First-principles data

B2GP-PLYP-D3(BJ)//ωB97X-D3(BJ) predicts that gaseous SeMePh (name: methyl(phenyl)selenium) (remark: not checked against measurements) has a vertical ionization energy of 7.76 eV and an IP_ad of 7.71 eV.